Calculated properties

Within rev-vdW-DF2, N₂H₄ adsorbed on the nitrogen-terminated (101̄1) face of epsilon-phase TaN is found to have a nearest-neighbour N_ads–Ta_surf distance of 2.32 Å, a d(N–H) in the adsorbate of 1.03 Å and a d_N–N of the adsorbed species of 1.46 Å.